Calculated properties

R8 silicon, substitutional arsenic dopant (As_Si) (site 2 of 2), site fraction 1/32; SCC-DFTB (tight binding); theoretical widest gap near the Fermi level: 0.481 eV; theoretical gap between filled and empty levels: 0.000 eV [observed: undoped Si (phase not stated): band gap = 1.12 eV (indirect, intrinsic)]